Mo2OF8 [C2/m, monoclinic] by r²SCAN+U+rVV10 => per-atom electron population of the occupied Mo(4d) states 3.3, molybdenum 4d band centre (filled states only, valence band top at zero) -5.42 eV, per-atom electron population of the occupied O(2p) states 4.6, oxygen 2p band centre (filled states only, valence band top at zero) -5.09 eV, per-atom electron population of the occupied F(2p) states 5.4, fluorine 2p band centre (filled states only, valence band top at zero) -4.66 eV
NaSn2IBr4 [C2/m, monoclinic] by r²SCAN+rVV10 => electric field gradient Vzz at Na 0.29 ×10²¹ V/m², η of the EFG at Na 0.69, Na NQCC (absolute value) 0.732 MHz, highest pure quadrupole resonance frequency of sodium 0.394 MHz, electric field gradient Vzz at Sn 7.01 ×10²¹ V/m², η of the EFG at Sn 0.36
PtAu2Sn4 [C2/m] by r2SCAN => 450 nm reflectance 69 %, 550 nm reflectance 67 %, 633 nm reflectance 68 %, 650 nm reflectance 68 %
NaCl-type NdBi by HSE06 (remark: 4f levels left out) => calculated bandgap 0.0 eV
defect chalcopyrite HgAl2Se4 [I-4] by r2SCAN => Bader volume averaged over Hg sites 26.1 Å³, Bader volume averaged over Al sites 6.4 Å³, Bader volume averaged over Se sites 36.0 Å³
FePdAu2 [P4/mmm, tetragonal] by r2SCAN => interband imaginary permittivity ε″ at 0.5 eV 46, interband imaginary permittivity ε″ at 0.75 eV 52, interband imaginary permittivity ε″ at 1 eV 43, interband imaginary permittivity ε″ at 1.25 eV 30, interband imaginary permittivity ε″ at 1.5 eV 22, interband imaginary permittivity ε″ at 2 eV 18
PdTi2Se6 [C2/m, monoclinic] by r²SCAN+rVV10 => interband imaginary permittivity ε″ at 0.5 eV 19, interband imaginary permittivity ε″ at 0.75 eV 12, interband imaginary permittivity ε″ at 1 eV 13, interband imaginary permittivity ε″ at 1.25 eV 9.4, interband imaginary permittivity ε″ at 1.5 eV 6.6, interband imaginary permittivity ε″ at 2 eV 8.2
CsIn3 [I-4m2, tetragonal] by r²SCAN + SOC => electronic band gap at the r2SCAN+SOC level 0.13 eV
CsMo3Se3 [P63/m] by r²SCAN+rVV10 => shortest Mo–Se bond length 2.62 Å, shortest Cs–Se bond length 3.64 Å
ordered LaIn0.75Ga0.25 [P4/mmm, tetragonal] by r2SCAN => real dielectric function ε1(633 nm) -2.6, imaginary part of the relative permittivity at 633 nm 22
RbAuTe [Pmma] by r²SCAN+rVV10 => incompressibility 19 GPa
Li2PbSiSeS3 [Cm] by r²SCAN + SOC => magnitude of the valence-band spin splitting 3 meV, spin-splitting parameter α of the valence band 0.10 eV Å, magnitude of the conduction-band spin splitting 790 meV